Simulation summary

r²SCAN+SOC gives a neutral nitrogen monovacancy (site 2 of 7) in orthorhombic Y2Sc4InN7 (space group Imm2, No. 44) (28-atom cell) a calculated largest eigenvalue gap in the neighborhood of the Fermi level of 0.576 eV and a calculated energy gap between occupied and unoccupied states of 0.000 eV.

DFT (r2SCAN) gives antimony on the tin site in cubic Ba3Pt4Sn4 (space group I-43m, No. 217) (12.5% Sb) a density of states within about 0.4 eV of the Fermi energy of 0.540 states/eV per atom.

r²SCAN+rVV10 gives a neutral aluminum monovacancy (site 2 of 3) in tetragonal FeIr4Al3 (space group P4/mmm, No. 123) (32-atom cell) a density of states within about 0.4 eV of the Fermi energy of 0.164 states/eV per atom, a degree of spin polarisation around EF of 30.81 %, a total magnetization of the cell of 17.69 μB and a maximum local spin moment of 3.463 μB.

rVV10 predicts that a neutral Li interstitial in Sc2GeSe4 (space group R3m) (28-atom cell, from the pure elements) has an energy of formation of -1.6 eV.

hybrid DFT (HSE06) gives the (100) surface of FeNi5Ga2 (space group I4/mmm) (9.2 Å film) a calculated energy band gap of 0.0 eV.

DFT (r2SCAN) gives LaFeO3 (space group Imma) a unit-cell parameter a of 5.537 Å, a b of 7.872 Å and a c-axis lattice parameter of 5.608 Å.

r²SCAN+D3(BJ)-ATM predicts that the (010) surface plane of monoclinic Y2ZnSn (space group P21/m, No. 11) (6.3 Å film) has a WF of 3.5 eV.

DFT (r2SCAN) predicts that the (110) surface plane of tetragonal Ti3WRu2 (space group P4/mmm, No. 123) (4.3 Å film) has a calculated energy band gap of 0.0 eV.